Simulation summary

Formula  Symmetry  Method  Remark  EPC constant λ  Transport e-ph coupling strength in the a direction, λtr,a  Transport electron-phonon coupling constant λtr along c  ωln (log-averaged phonon frequency) [meV]
Ti2Rh  I4/mmm  r2SCAN + spin-orbit coupling  not checked against measurements  0.161  0.143  0.158  24.7
CaPt5  P6/mmm  r2SCAN + spin-orbit coupling  not checked against measurements  0.376  0.423  0.382  8.64